First-principles data

Al4PAs3 [R3m] (+3% biaxial strain in the (0001) plane, other dimensions held) was studied in GGA-PBEsol, where its elastic strain energy equals 20.91 meV/atom and its mean in-plane stress (negative in compression) equals 4.839 GPa.
Within SevenNet-l3i5 (machine-learned potential), Nb2CrMnP2 [Pmn21, orthorhombic] (+4.5% [100]/[010] shear strain) is found to have an elastic strain energy of 10.63 meV/atom and a shear stress τ of 5.558 GPa.
Pb4SnS2Te3 [C2/m, monoclinic] (+0.5% (001) biaxial strain) was studied in GGA-PBEsol, where its elastic strain energy equals 0.432 meV/atom and its mean in-plane stress (negative in compression) equals 0.486 GPa.
ZnCdSi2O6 [Cm, monoclinic] (-0.75% (010) biaxial strain) was studied in PET-OMat-S (machine-learned potential), where its elastic strain energy equals 1.375 meV/atom and its mean in-plane stress (negative in compression) equals -2.971 GPa.
ScInGa2O6 [R3] (+1% uniaxial strain along [1-100]) was studied in SevenNet-0 (machine-learned potential), where its elastic strain energy equals 0.652 meV/atom and its stress along the uniaxial loading direction (positive for tension) equals 1.843 GPa.
Within GGA-PBEsol, Ga5Al5C6N2 [P3m1, trigonal] (+1.8% [11-20]/[1-100] shear strain) is found to have an elastic strain energy of 1.300 meV/atom and a shear stress τ of 1.966 GPa.
Within GGA-PBEsol, a 2D sheet of carbon (+2% in-plane uniaxial strain perpendicular to the shortest lattice vector) is found to have an elastic strain energy of 9.906 meV/atom and a σ2D (uniaxial, tensile positive) of 6.675 N/m.
CdHgSTe [R3m, rhombohedral] (+1.5% (0001) biaxial strain) was studied in Stillinger-Weber (force field), where its elastic strain energy equals 3.756 meV/atom and its mean in-plane stress (negative in compression) equals 1.385 GPa.
InGaAl4P6 [C222, orthorhombic] (+1.5% axial strain in the [010] direction) was studied in GFN1-xTB (tight binding), where its elastic strain energy equals 0.964 meV/atom and its stress along the uniaxial loading direction (positive for tension) equals 0.939 GPa.
Co2GeSi [P21] (-2.4% biaxial strain in the (100) plane) was studied in GGA-PBE, where its elastic strain energy equals 14.31 meV/atom and its mean in-plane stress (negative in compression) equals -8.285 GPa.
Within DFT-LDA, 2H-molybdenum ditelluride (-1% (0001) biaxial strain) is found to have an elastic strain energy of 2.614 meV/atom and a mean in-plane stress (negative in compression) of -1.716 GPa.
Within MACE-MPA-0 (machine-learned potential), BaSrRu2O6 [Amm2, orthorhombic] (+3% strain along [100], no Poisson relaxation) is found to have an elastic strain energy of 8.994 meV/atom and a stress along the uniaxial loading direction (positive for tension) of 6.987 GPa.